Computed values

formula & space group & theory & result \\
\hline
ordered Ta$_{2.5}$Nb$_{0.5}$S$_4$ & Pm & r2SCAN & avg. distance from Nb to its 8 NNs 2.617 Å; avg. distance from Ta to its 8 NNs 2.610 Å \\
ScAu$_2$Zn & Fm-3m & BEEF-vdW & density of electronic states g(E) within roughly 0.4 eV on either side of the Fermi level 0.542 states/eV per atom \\